Calculated properties

1. SnIn₂Ni₃ (space group R32): HSE06 calculated VBM–CBM gap 0.0 eV